Simulation summary

According to strained cells' stresses (r2SCAN+rVV10), Bi₄In₂Se₉ (P-3c1) has a longitudinal elastic modulus (AMSET input) of 84 GPa.
At the isotropic Eliashberg theory in r2SCAN level, α′-Ag₃In (Pm-3m) shows an isotropic Migdal–Eliashberg critical temperature of 0.0 K.
At the r2SCAN+U level, ZnMnSnO4 (P4122) shows an E_form of -1.9 eV atom⁻¹.
According to HSE, CaTi₄O₉ (P4/n) has a mean atomic volume of 13 Å3/atom.
At the r2SCAN+rVV10 level, YTlSn (I4₁/amd) shows a mean atomic volume of 26 Å3/atom.
According to r²SCAN, Mg₂CdZnSe₄ (I-42m) has a mean atomic volume of 26 Å3/atom.
At the r2SCAN+U with the gap of HSE06, with independent particles level, murdochite-type Ni₆MnO₈ (Fm-3m) shows an Im(ñ) of the film at 248 nm of 0.76 and a film n at 248 nm of 3.17.
According to HSE, orthorhombic Y₂W₃O₁₂ (Pbcn) has an electronic contribution to the dielectric constant of 2.54, a min ω_opt(Γ) of 37 cm⁻¹ and a highest optical phonon frequency for q → 0 including the nonanalytic term of 1039 cm⁻¹.
At the Meep, on r2SCAN+U level, delafossite CuFeO2 (R-3m) (gap: own, wavelength: 248, period: 100, width: 30, height: 150) shows a wire-grid PER at 248 nm of 30.8 dB and an optical transmission through the wire-grid polarizer (WGP) at 248 nm of 44 %.
According to HSE06 with spin-orbit coupling, on the junction's k-mesh, chalcopyrite MgSiP₂ has a calculated Eg of the junction material (with SOC) of 2.00 eV.
According to r2SCAN+rVV10, In₃SbTe₂ (P-3m1) has a G of 27 GPa and an elastic modulus (E) of 69 GPa.
At the r²SCAN level, V₃GeN (Cmcm) shows an E_form of -0.8 eV atom⁻¹.
At the r²SCAN level, Sc₃Ni₂ (R-3) shows a mean atomic volume of 18 Å3/atom.
According to Boltzmann equation in PET-OMat, on a structure that the potential relaxed and DFT didn't, Bi₂FeGaO₆ (R3) (temperature: 300) has a MLIP-predicted mean relative line width of the phonon modes at room temperature from the Peierls-Boltzmann equation of 5.01 %, a relative coherence contribution to the lattice thermal conductivity at room temperature (BTE, machine-learned potential) of 16.30 %, a 4ph share of the total scattering rate of heat-carrying phonons at room temperature (phonon BTE with an ML potential) of 11.5 % and a κ-weighted median phonon MFP (MLIP, BTE, 300 K) of 48.8 nm.
At the anisotropic Eliashberg theory in r2SCAN level, Ti₂Zn₃Al₃ (P4mm) (spin-orbit: if heavy) shows an anisotropic Eliashberg Tc with the r2SCAN functional (incl. SOC correction, if any) of 0.0 K.
According to r2SCAN, harmonic, AcAgOS (P4/nmm) (element: Ag) has a 1D u_rms(Ag) at 298 K (r2SCAN) of 0.150 Å.